formula	space group	method	energy of the self-trapped hole level above the valence band maximum [eV]	self-trapping energy E_ST of a hole [eV]
SnC6P2H18Cl4	P21/c, #14	r2SCAN+rVV10	2.46	0.622